## trigonal MoS8TiW2 (P3m1, No. 156), neutral W-on-Ti antisite defect, 48-atom supercell, referenced to the pure elements
PET-OMAD-S (machine-learned potential) results
remark: doubtful: it includes the strain energy of another functional's geometry
E_form: 1.36 eV

## trigonal AgIn9Ni5 (P31m, No. 157), neutral In vacancy (next to 1 Ag, 6 In and 5 Ni), 30-atom supercell, referenced to the pure elements
r²SCAN results
E_form: 1.61 eV

## TaWMoP3 (Pmm2), neutral Ta interstitial, 48-atom cell, from the pure elements
GGA-PBEsol results
E_form: 6.61 eV

## monoclinic AlAs6B3Ga2 (Cm, No. 8), neutral B vacancy (site 3 of 3), 48-atom supercell, referenced to the pure elements
HSE results
remark: doubtful: it includes the strain energy of another functional's geometry
E_form: 2.30 eV

## trigonal BeCd3Mg2Te6 (P3m1, No. 156), neutral Te vacancy (site 6 of 6), 48-atom supercell, referenced to the pure elements
SCAN+rVV10 results
remark: doubtful: it includes the strain energy of another functional's geometry
E_form: 3.14 eV

## alpha-B2CU, neutral B-on-C antisite defect, 32-atom supercell, referenced to the pure elements
PET-OMat-S (machine-learned potential) results
E_form: 1.06 eV

## orthorhombic Co2PuSi2 (Fmmm, No. 69), neutral Co-on-Pu antisite defect, 30-atom supercell, referenced to the pure elements
GAM results
remark: doubtful: it includes the strain energy of another functional's geometry
E_form: 3.43 eV

## cubic GaMgNiRu (F-43m, No. 216), neutral Ni-on-Ru antisite defect, 32-atom supercell, referenced to the pure elements
r²SCAN results
E_form: -0.45 eV